crystal, symmetry, case, method, remark, result, lab value
Hf3ZrN, "Pm-3m, No. 221", -, DFT (r2SCAN), -, bulk modulus 148 GPa, -
Ag2SiSeTe2, Cmc21, "(010) surface, 11.1 Å film", HISS, -, VBM depth below vacuum 5.83 eV, -
Al6NAsSb4, "C2, No. 5", -, PBEsol+D3(BJ), -, computed electronic gap between occupied and empty levels 0.000 eV, -
ZrTiSn(10-10) surface, "P-62m, No. 189", 6.4 Å film, DFT (LDA), doubtful: it includes the strain energy of another functional's geometry, γ_surf 2.30 J/m2, -
Mg2Ir3Zn6, C2/m, "(100) surface, 8.6 Å film", DFT (r2SCAN), -, γ_surf 1.51 J/m2, -
β-ZnP2, P21/c, "Pd substituting for P (site 1 of 4), 1 in 32", HSE12, -, computed largest spacing between adjacent energy levels near the Fermi level 1.072 eV; computed electronic gap between occupied and empty levels 1.072 eV; cell spin magnetic moment 1 μ_B; largest atomic spin magnetic moment 0.220 μ_B, "undoped ZnP2 (black modification (type 2), P21/c): band gap = 1.6 eV (single crystal, 2 K, from D exciton series, E perpendicular to c)"
ordered HfAs0.5P0.5(11-20) surface, "P63/mmc, No. 194", 5.5 Å film, DFT (LDA), -, work function Φ 4.37 eV, -
LiPoO2Br(001) surface, "P21/m, No. 11", 14.4 Å film, DFT (r2SCAN), -, computed band gap E_g 2.10 eV, -
TiMoS3Se, "R3m, No. 160", "neutral O in an interstitial position (O_i), 24-atom cell", TM, -, electronic DOS in a window of about ±0.4 eV centered on the Fermi energy 0.197 states/eV per atom, -
BaRhCu2, R3m, "(11-20) surface, 4.3 Å film", r2SCAN+SOC, -, electronic DOS in a window of about ±0.2 eV centered on the Fermi energy 0.568 states/eV per atom, -
CoSeS, P3m1, "sheet, 3 layers", r2SCAN+rVV10, -, mean distance to the closest neighbouring atom 2.265 Å; out-of-plane distance between the outermost atoms 12.88 Å; mean layer spacing 5.178 Å, -
Pt3TeS4Se, -, "neutral S-site vacancy (VS) (site 2 of 2) in a sheet, 36-atom cell", DFT (r2SCAN), doubtful, VBM depth below vacuum 5.32 eV, -
La2Ir2Cu, "C2/m, No. 12", "neutral Cu antisite on the Ir site (CuIr), 30-atom cell", HISS, -, electronic DOS in a window of about ±0.4 eV centered on the Fermi energy 0.458 states/eV per atom, -
hexagonal GaTe, "P63/mmc, No. 194", "substitutional Co on the Ga site (CoGa), 1 in 16", HSE06+D3(BJ), -, cell spin magnetic moment 2 μ_B; largest atomic spin magnetic moment 2.272 μ_B, -
CsHgBrI2(010) surface, "P21/m, No. 11", 16.8 Å film, SCAN, -, VBM depth below vacuum 6.26 eV, -
ordered Cs0.5Rb0.5Na2As0.5P0.5, "C2, No. 5", -, M06-SX, doubtful: it includes the strain energy of another functional's geometry, "E_mix (ref. CsRbNa4As2 and CsRbNa4P2, both Pmm2) -0.028 meV atom⁻¹", -